DFT results

| Formula | Symmetry | Case | Theory | Complex binding energy (Mg(Cu)[+1] + V(Cu)[-1] -> (Mg(Cu)-V(Cu))[0], positive means attraction) [eV] |
|---|---|---|---|---|
| dicopper oxide | Pn-3m, no. 224 | Mg(Cu)–V(Cu) complex | r2SCAN | 1.94 |